DFT results

ScInN2 (P4/mmm) by PBEsol (remark: doubtful) => static dielectric constant 61.1
Hf4ZrC4P (R3m) by MACE-MPA-0 (machine-learned potential) => elastic constant C44 154.0 GPa, Poisson's ratio (Hill average) 0.242, longitudinal speed of sound in a polycrystal 6.312 km/s, transverse speed of sound in a polycrystal 3.684 km/s, elastic Debye temperature 509.9 K
orthorhombic SnGe2N4 (Imma) by PBEsol => longitudinal speed of sound in a polycrystal 7.534 km/s, transverse speed of sound in a polycrystal 4.485 km/s, elastic Debye temperature 663.8 K
rhombohedral hafnium zirconium tungsten carbide HfZr3WC5 (R3m), uniaxial strain ε = +3% along [11-20] by vdW-DF-cx => density of states within about 0.2 eV of the Fermi level 0.231 states/eV per atom